First-principles data

Compound & Space group & System & Method & Remark & Result \\
\hline
Ag2MgGeO4 (100) & I-4 & film thickness 7.5 Å & GGA-PBEsol & - & electron affinity 5.31 eV \\
PdRbCsSe2 (100) & Imm2 & film thickness 11.5 Å & r2SCAN+SOC & doubtful: it includes the strain energy of another functional's geometry & surface energy 0.64 J/m² \\